{"compound": "the Σ7 (21-30)[0001] symmetric tilt grain boundary in hcp Zr", "method": "r2SCAN", "remark": "not checked against measurements", "Griffith work of fracture of the perfect crystal on the boundary planes [J m-2]": 3.62}
{"compound": "β-Si3N4", "system": "point defect Ge_Si, charge -2, Ge relaxed off the site, like an interstitial beside a vacancy, no free-carrier scattering, 1e20 defects/cm³, averaged over directions", "method": "HSE06 (partly with r2SCAN force constants) + T-matrix and Boltzmann transport", "remark": "the same calculation in r2SCAN missed its lab check on dopants that give free carriers; the defect's scattering is probably a little low; may not be converged in the phonon mesh; this method makes the pure crystal's conductivity far too high", "phonon thermal conductivity at 300 K with defect-induced force-constant changes but no mass difference [W/(m K)]": 101}
{"compound": "V_O–N complex near the a-Al2O3/a-In3GaZn2O8 interface", "system": "5.2 Å into the amorphous Al2O3 from interface 1", "method": "HSE06", "remark": "one site in one model", "net spin moment of the cell at charge 0 [μ_B]": 1, "minimum bond length at the N atom (N–Al bond), charge state 0 [Å]": 1.872, "IAO partial charge on N (charge state 0) [e]": -0.77, "largest local magnetic moment by Hirshfeld analysis, on N, charge state 0 [μ_B]": 0.71}
{"compound": "ion-pair production in the gas phase (e + WClBr2 → WBr2⁺ + Cl⁻ + e)", "method": "B2GP-PLYP-D3(BJ)//ωB97X-D3(BJ)", "remark": "not checked against measurements", "thermodynamic threshold (T = 0 K) [eV]": 8.74}